Calculated properties

Task: estimate the rev-vdW-DF2 result for TaHf3N (Pm-3m).
Answer: density of electronic states g(E) within roughly 0.2 eV on either side of the Fermi level 0.573 states/eV per atom

Q: What does DFT-r2SCAN give for AlGaTi (P4/nmm)?
A: The density of electronic states g(E) within roughly 0.2 eV on either side of the Fermi level is 0.506 states/eV per atom, the unscreened plasma energy averaged over polarisation directions is 3.384 eV, the c-axis unscreened plasma energy is 3.630 eV, the directionally averaged resistivity–mean free path product is 15.57 10⁻¹⁶ Ω m², the product of resistivity and electron mean free path in the ab plane is 17.01 10⁻¹⁶ Ω m² and the ρλ along the c-axis is 13.32 10⁻¹⁶ Ω m².

Task: estimate the DFT-PBEsol result for TaAu2 (I4/mmm).
Answer: density of electronic states g(E) within roughly 0.2 eV on either side of the Fermi level 0.688 states/eV per atom, average Fermi velocity 3.858 10⁵ m/s, unscreened plasma energy averaged over polarisation directions 4.292 eV, in-plane Drude plasma frequency 4.312 eV, c-axis unscreened plasma energy 4.252 eV and directionally averaged resistivity–mean free path product 12.26 10⁻¹⁶ Ω m²

Task: estimate the DFT-HSE06 result for Al3Cu (P4/nmm) (remark: doubtful: differences from other cells or methods may come from unequal k-meshes, smearings or other settings).
Answer: density of electronic states g(E) within roughly 0.2 eV on either side of the Fermi level 0.272 states/eV per atom

Q: What does DFT-PBEsol give for SrCaAu2Zn (Imm2) (+2% uniaxial strain along [001], other dimensions held)?
A: The density of electronic states g(E) within roughly 0.2 eV on either side of the Fermi level is 0.460 states/eV per atom, the energy relative to the unstrained structure is 2.381 meV/atom and the uniaxial stress (tension positive) is 1.542 GPa.

Task: estimate the r2SCAN-L result for FeCuSe2 (P-4m2) (remark: not the ground state).
Answer: density of electronic states g(E) within roughly 0.2 eV on either side of the Fermi level 0.670 states/eV per atom, average Fermi velocity 2.753 10⁵ m/s, spin polarisation near the Fermi level -10.10 % and largest local magnetic moment (spin contribution) 3.212 μB

Q: What does DFT (LDA) give for HfCu2 (I4/mmm)?
A: The density of electronic states g(E) within roughly 0.2 eV on either side of the Fermi level is 0.487 states/eV per atom and the average Fermi velocity is 2.841 10⁵ m/s.

Task: estimate the DFT-PBEsol result for Ti2Ta4C3 (P31m).
Answer: density of electronic states g(E) within roughly 0.2 eV on either side of the Fermi level 0.813 states/eV per atom

Q: What does DFT-PBEsol give for Ru2Ti (P-6m2)?
A: The density of electronic states g(E) within roughly 0.2 eV on either side of the Fermi level is 1.199 states/eV per atom, the unscreened plasma energy averaged over polarisation directions is 4.693 eV, the in-plane Drude plasma frequency is 5.381 eV, the c-axis unscreened plasma energy is 2.858 eV, the directionally averaged resistivity–mean free path product is 8.560 10⁻¹⁶ Ω m² and the product of resistivity and electron mean free path in the ab plane is 7.226 10⁻¹⁶ Ω m².

Q: What does r2SCAN+SOC give for CdTaN2 (I41/amd)?
A: The density of electronic states g(E) within roughly 0.2 eV on either side of the Fermi level is 0.457 states/eV per atom.

Q: What does HISS give for HgV3 (Pm-3n)?
A: The density of electronic states g(E) within roughly 0.2 eV on either side of the Fermi level is 0.422 states/eV per atom, the spin polarisation near the Fermi level is 23.21 % and the largest local magnetic moment (spin contribution) is 1.817 μB.

Task: estimate the r2SCAN-L result for RuO2 (P42/mnm) (+3% biaxial strain in the (110) plane).
Answer: density of electronic states g(E) within roughly 0.2 eV on either side of the Fermi level 0.584 states/eV per atom